Simulation summary

We ran r²SCAN0 on monoclinic scandium oxide (space group C2/m) and found that its magnetization M is 0.00 μB/atom.
When hexagonal Ti₃Si (space group P6₃/mmc) is calculated with r2SCAN, the Fermi velocity is 2.36 10⁵ m/s.
When AlTi(BO3)2 (space group R-3) is calculated with r²SCAN+U, the Debye velocity v_D is 5.97 km s⁻¹, the fastest elastic wave speed in any crystal direction is 11.24 km s⁻¹, the minimum sound velocity over all directions is 4.31 km s⁻¹, the longitudinal acoustic impedance of the polycrystalline aggregate is 36.0 MRayl and the Cahill minimum thermal conductivity κ_min at 300 K is 1.72 W/(m K).
We ran r2SCAN on the (112̄0) facet of rhombohedral Zn₁₇Th₂ (space group R3̄m) and found that its E_surf is 1.28 J/m2.
When monoclinic In₄ZnHg₃Cs₄Te₁₂ (space group C2/c) (temperature: 300) is calculated with Boltzmann equation in r²SCAN, the mean phonon Γ/ω (r2SCAN, 300 K) is 9.1 %.
When tetragonal Cd₂SbP₃ (space group P4₁) (temperature: 300) is calculated with Boltzmann equation in PET-MAD, on a structure that the potential relaxed and DFT didn't, the relative coherence contribution to the lattice thermal conductivity at 300 K (BTE, machine-learned potential) is 2.82 %, the fractional four-phonon scattering rate Γ_4/Γ_tot of heat-carrying phonons at 300 K from the Boltzmann transport equation (BTE) using an ML interatomic potential is 9.7 %, the phonon mean free path at which the normalized cumulative κ_L reaches 0.5 (BTE with an MLFF, T = 300 K) is 99.4 nm, the a-axis lattice thermal conductivity at 300 K (BTE, machine-learned potential) is 2.56 W/(m K), the lattice contribution to the thermal conductivity along b at 300 K (Boltzmann transport, ML interatomic potential) is 2.56 W/(m K) and the phonon thermal conductivity along the c axis at 300 K from the BTE with an ML potential is 2.52 W/(m K).
We ran r²SCAN+U on monoclinic ScCu₂O₄ (space group C2/c) and found that its bulk modulus is 185 GPa.
When trigonal AlGeP (space group P3m1) is calculated with r2SCAN, the volume is 21.4 Å3/atom.
When monoclinic Na₂GeBrCl₃ (space group Cm) is calculated with r²SCAN+rVV10, the volume is 25.6 Å3/atom.
When tetragonal CoEr₂B₆ (space group P4/mbm) is calculated with r2SCAN, the crystallographic density D_x is 8.18 g/cm3, the formation energy ΔE_cp relative to the most competing phases is 25 meV/atom and the total density of states (TDOS) at E_F is 0.25 per eV per atom.
When the (107) surface of Ta2NbRe2 (space group I4/mmm) is calculated with r2SCAN, the E_surf is 3.28 J/m2.
We ran rev-vdW-DF2 on monoclinic AuBiPb₂SrS₅ (space group Cm) and found that its magnetization M is 0.00 μB/atom.
We ran r²SCAN+rVV10 on tetragonal AlFeNaH₆ (space group P4₂/mmc) and found that its volume is 8.3 Å3/atom.
We ran r²SCAN+rVV10 on the (011̄2) facet of rhombohedral MgCu₂Te₂ (space group R3̄m) and found that its E_surf is 0.53 J/m2.
We ran Boltzmann equation in PET-OMat, on a structure that the potential relaxed and DFT didn't on orthorhombic CrBeLuO₄ (space group Pnma) (temperature: 300) and found that its mode-averaged relative phonon linewidth ⟨Γ/ω⟩ (MLFF + BTE, 300 K) is 0.92 %, its relative coherence contribution to the lattice thermal conductivity at 300 K (BTE, machine-learned potential) is 2.25 %, its fractional four-phonon scattering rate Γ_4/Γ_tot of heat-carrying phonons at 300 K from the Boltzmann transport equation (BTE) using an ML interatomic potential is 2.8 % and its phonon mean free path at which the normalized cumulative κ_L reaches 0.5 (BTE with an MLFF, T = 300 K) is 107.2 nm.
We ran r2SCAN on beta-hafnium molybdate (space group C2/c) and found that its κ_lat along the a axis at 300 K from the phonon Boltzmann equation in r2SCAN is 2.44 W/(m K), its κ_L along b at 300 K (r2SCAN, phonon BTE) is 1.95 W/(m K), its lattice contribution to the c-axis thermal conductivity at 300 K from Boltzmann transport theory at the r2SCAN level is 2.61 W/(m K), its mean free path above which phonons carry half of the heat at 300 K (Boltzmann transport, r²SCAN) is 13.1 nm, its isotope-pure κ_ph at T = 300 K, averaged over directions (BTE, r2SCAN) is 2.45 W/(m K) and its r2SCAN BTE 4ph share of heat-carrying phonon scattering at T = 300 K is 19.3 %.